First-principles data

Mn₂ScO₆ (P-31m, #162); DFT-r2SCAN; calculated band gap 0.00 eV
Fe2Rh5Ge (P4/mmm); DFT-r2SCAN; calculated band gap 0.00 eV
LiGaCl4 (P21/c); DFT-HSE06; calculated band gap 6.06 eV
Hf₇ZrO₁₆ (P1, #1); DFT-HSE06; calculated band gap 5.91 eV